Calculated properties

Calculations on CuAl3Se5 [P1] with DFT-r2SCAN yield a single-crystal elastic constant C44 of 23.7 GPa, a single-crystal elastic constant C55 of 36.3 GPa, a single-crystal elastic constant C66 of 39.7 GPa, a single-crystal elastic constant C14 of -3.1 GPa, a single-crystal elastic constant C15 of 0.6 GPa and a single-crystal elastic constant C16 of 0.4 GPa.

Calculations on IrSiSe [P2_1/c] with DFT-r2SCAN yield a single-crystal elastic constant C44 of 88.2 GPa, a single-crystal elastic constant C55 of 85.8 GPa, a single-crystal elastic constant C66 of 105 GPa, a single-crystal elastic constant C15 of 6.0 GPa, a single-crystal elastic constant C25 of -19.2 GPa and a single-crystal elastic constant C35 of -22.7 GPa.

With DFT-r2SCAN, we obtain for AgZnPS4 [I-4] a single-crystal elastic constant C11 of 58.0 GPa, a single-crystal elastic constant C12 of 23.4 GPa, a single-crystal elastic constant C13 of 37.6 GPa, a single-crystal elastic constant C33 of 59.0 GPa, a single-crystal elastic constant C44 of 21.8 GPa and a single-crystal elastic constant C66 of 19.0 GPa.

Calculations on BaAuScTe3 [P2_1/m] with r2SCAN+rVV10 yield a single-crystal elastic constant C44 of 21.4 GPa, a single-crystal elastic constant C55 of 14.7 GPa, a single-crystal elastic constant C66 of 35.7 GPa, a single-crystal elastic constant C15 of -7.9 GPa, a single-crystal elastic constant C25 of -3.7 GPa and a single-crystal elastic constant C35 of 5.1 GPa.

With DFT-r2SCAN, we obtain for Y3WO6(BO3) [P6_3] a single-crystal elastic constant C11 of 213 GPa, a single-crystal elastic constant C12 of 77.6 GPa, a single-crystal elastic constant C13 of 77.9 GPa, a single-crystal elastic constant C33 of 244 GPa and a single-crystal elastic constant C44 of 57.8 GPa.

Calculations on Ba5LaO6 [C2/m] with DFT-r2SCAN yield a single-crystal elastic constant C11 of 135 GPa, a single-crystal elastic constant C12 of 54.7 GPa, a single-crystal elastic constant C13 of 55.9 GPa, a single-crystal elastic constant C22 of 131 GPa, a single-crystal elastic constant C23 of 53.5 GPa and a single-crystal elastic constant C33 of 133 GPa.

With DFT-r2SCAN, we obtain for FePt6Cu [Fm-3m] a single-crystal elastic constant C11 of 327 GPa, a single-crystal elastic constant C12 of 206 GPa and a single-crystal elastic constant C44 of 107 GPa.

With DFT-r2SCAN, we obtain for Cr3PdP4 [Pm] a single-crystal elastic constant C44 of 60.0 GPa, a single-crystal elastic constant C55 of 87.9 GPa, a single-crystal elastic constant C66 of 82.0 GPa, a single-crystal elastic constant C15 of -4.7 GPa, a single-crystal elastic constant C25 of 5.1 GPa and a single-crystal elastic constant C35 of -0.9 GPa.